Calculated properties

Formula; System; Theory; Remark; V_rel (q = -1, E_F = VBM) [Å^3]; Ω_rel for q = -1 with E_F at the conduction-band minimum [Å^3]; Strain derivative of the defect formation energy, dE_f/dε, for biaxial tension in the (001) plane, q = -1, E_F at the VBM [meV/%]; Lowest slope of formation energy vs. tensile strain among defect orientations, uniaxial stress along [100], charge -1, Fermi level at the valence band maximum [meV/%]; Strain coefficient of the formation energy (tension positive) for uniaxial loading along [100] with free lateral relaxation, most positive over orientations, charge -1, Fermi level at E_V [meV/%]
gallium(III) nitride; Ga vacancy adjacent to a substitutional S impurity at the N site, most stable configuration of each charge state; DD-r2SCAN; not checked against measurements; 9.1; 3.1; -113; -54; -11